Computed values

- CoPtTe2 (P-3m1): r²SCAN near-Fermi-level density of states (DOS, window half-width ≈ 0.2 eV) 0.708 states/eV per atom, ⟨v_F⟩ 4.259 10⁵ m/s